EuBi₃ (space group P4/mmm), in the EuSn₃ lattice / PBEsol / near-Fermi-level density of states (DOS, window half-width ≈ 0.4 eV) 0.883 states/eV per atom / largest local magnetic moment (spin contribution) 6.740 μB